Simulation summary

m-ZrO$_2$, Hf$_{\mathrm{Zr}}$-Mg$_{\mathrm{Zr}}$, charge -1, spin 1/2, about C1 symmetry, nucleus: Zr with 7 O at 2.05 to 2.26 Å, 4.73 Å from the atom with the most spin | PBEsol on HSE06 geometries (remark: this charge is never the stable one) | C$_Q$(⁹¹Zr) -25.0 MHz | net spin within the atom's Voronoi cell 0.001 electrons